Calculated properties

HSE06 run on Y₄C₂SbP [P6̄m2, no. 187] (remark: without LO-TO splitting) finished: highest-frequency Γ mode without LO–TO splitting = 506 cm⁻¹
PBEsol run on In2Al2PAs3 [Cm] (remark: without LO-TO splitting) finished: highest-frequency Γ mode without LO–TO splitting = 367 cm⁻¹